Simulation summary

optB88-vdW//rev-vdW-DF2 run on cyclo[CH2CH2CH2CHCH2CH2CHCH]* on Ir(100) (remark: the same calculation in rev-vdW-DF2 missed its lab check) finished: formation energy referenced to gas-phase CH4 and H2 = 5.29 eV
r²SCAN+rVV10//rev-vdW-DF2 run on NH2NH on Ru(10-15) precovered with C(CH2)3 (trimethylenemethane) at 2.2 per nm², 1.35 nm² cell, tmm: trimethylenemethane (remark: the same calculation in rev-vdW-DF2 missed its lab check on clean surfaces; the layer rearranges into a lower form than its reference; the search may have missed a lower arrangement of the layer) finished: formation energy referenced to gas-phase NH3 and H2 = 0.24 eV, adsorption energy difference from the bare surface (positive if weaker) = 0.30 eV
r²SCAN+rVV10//rev-vdW-DF2 run on CHC adsorbed on C-precovered Rh(111) with 4.0 C atoms per nm², 1.01 nm² cell (remark: the same calculation in rev-vdW-DF2 missed its lab check on clean surfaces; the slab's lower magnetic state isn't used) finished: formation energy referenced to gas-phase CH4 and H2 = 3.15 eV, adsorption energy difference from the bare surface (positive if weaker) = 0.58 eV